Computed values

r2SCAN predicts that Sr3LuAlO6 [R-3c] has a high-frequency relative permittivity of 3.65, a frequency of the softest optical mode at the Brillouin-zone center of 95 cm^-1 and a highest Γ-point phonon frequency including LO–TO splitting of 640 cm^-1. r2SCAN predicts that Pb2Ti3O8 [C2/m] has a high-frequency relative permittivity of 5.72. r2SCAN predicts that K2TiOF4 [P4mm] has a high-frequency relative permittivity of 2.39. r2SCAN gives CoAlV2O8 [Cm] a high-frequency relative permittivity of 6.88, a frequency of the softest optical mode at the Brillouin-zone center of 141 cm^-1, a highest Γ-point phonon frequency including LO–TO splitting of 1050 cm^-1, a lowest polar phonon frequency of 141 cm^-1 and a static birefringence Δn(0) of 2.68. r2SCAN gives Ga3AsO6 [P-3] a high-frequency relative permittivity of 3.80. r2SCAN gives Rb2PbF4 [Pnma] a high-frequency relative permittivity of 2.47, a frequency of the softest optical mode at the Brillouin-zone center of 22 cm^-1 and a highest Γ-point phonon frequency including LO–TO splitting of 467 cm^-1. r2SCAN gives KAuS2 [P4/mbm] a high-frequency relative permittivity of 5.98, a frequency of the softest optical mode at the Brillouin-zone center of 24 cm^-1 and a highest Γ-point phonon frequency including LO–TO splitting of 357 cm^-1. r2SCAN predicts that NaGaSeS [Fmmm] has a high-frequency relative permittivity of 5.41. r2SCAN gives LiBa(CO3)F [P-6] a high-frequency relative permittivity of 2.60, a frequency of the softest optical mode at the Brillouin-zone center of 50 cm^-1, a highest Γ-point phonon frequency including LO–TO splitting of 1542 cm^-1 and a mean wavenumber of the polar vibrational modes of 55 cm^-1. In experiments on GaAs (F-43m), the electronic permittivity is 10.92. HSE06 predicts that wurtzite gallium arsenide [P63mc] has a high-frequency relative permittivity of 10.51, a frequency of the softest optical mode at the Brillouin-zone center of 61 cm^-1 and a highest Γ-point phonon frequency including LO–TO splitting of 291 cm^-1. r2SCAN predicts that RbB2F7 [C2] has a high-frequency relative permittivity of 1.68, a frequency of the softest optical mode at the Brillouin-zone center of 51 cm^-1 and a highest Γ-point phonon frequency including LO–TO splitting of 1294 cm^-1. PBEsol predicts that Na3Al(PO4)2 [R3] has a high-frequency relative permittivity of 2.61, a frequency of the softest optical mode at the Brillouin-zone center of 35 cm^-1, a highest Γ-point phonon frequency including LO–TO splitting of 1221 cm^-1 and a Pekar factor 1/ε_∞ − 1/ε_0 of 0.268.